When In$_{2}$GaAlP$_{4}$ [Pm] is calculated with DFT-PBEsol (remark: doubtful), the static dielectric constant κ is 13.
When La$_{3}$YSc$_{4}$S$_{12}$ [Pm] is calculated with DFT-PBEsol, the static dielectric constant κ is 23.
When Na$_{3}$ReO$_{4}$ [I$\bar{4}$2m] is calculated with DFT-r2SCAN, the static dielectric constant κ is 8.
When BaSrAl3GaO8 [P3] is calculated with r2SCAN+D4, the static dielectric constant κ is 12.